Simulation summary

LaTlOSe2 in Aem2 / PBEsol / E$_{form}$ -1.63 eV/atom
K$_{2}$InBiBr$_{6}$ in R3, no. 146 / PET-OMat-S (machine-learned potential) / G$_{VRH}$ 4.79 GPa / Hill Young's modulus E$_{H}$ 12.82 GPa / second-order elastic constant C$_{11}$ 21.46 GPa / second-order elastic constant C$_{12}$ 11.62 GPa / second-order elastic constant C$_{13}$ 10.62 GPa / second-order elastic constant C$_{33}$ 14.32 GPa
Hf$_{3}$S$_{2}$Se$_{3}$Te in P3m1, no. 156, -0.8% equibiaxial strain in (0001) / r2SCAN+D3(BJ) (remark: without LO-TO splitting) / highest phonon wavenumber at q = 0 (without LO–TO splitting) 309 cm⁻¹
SnZnS$_{2}$ in R3m, no. 160, +0.75% equibiaxial strain in (0001) / PBEsol on HSE06 bands with spin–orbit coupling / directionally averaged electron mobility at 300 K 28.00 cm²/(V s) / μ$_{n}$ (∥ strain plane, avg., 300 K) 35.38 cm²/(V s) / electron mobility perpendicular to the strained plane at 300 K 13.23 cm²/(V s) / directionally averaged hole mobility at 300 K 35.02 cm²/(V s) / in-plane averaged hole mobility μ$_{h}$ (strained plane, T = 300 K) 15.82 cm²/(V s) / component of the hole mobility tensor normal to the strained plane at 300 K 73.42 cm²/(V s)
YPt$_{2}$B$_{2}$C in I4/mmm, no. 139 / LDA / D(E) averaged from about 0.2 eV below to about 0.2 eV above E$_{F}$ 0.358 states/eV per atom
SnPb$_{4}$SeTe$_{4}$ in C2/m, no. 12, +2% uniaxial strain parallel to [001] / HSE06 / average volume per atom 33.2 Å³ per atom
ordered Al$_{0.6}$Ga$_{0.4}$Sb$_{0.4}$As$_{0.6}$ in Cm, no. 8, -0.5% equibiaxial strain in (001) / PBEsol / wavenumber of the lowest-lying optical phonon at the Brillouin zone centre (negative if imaginary) 49.72 cm⁻¹
CaHfN2 in P4/nmm / B3PW91 / calculated band gap E$_{g}$ 3.23 eV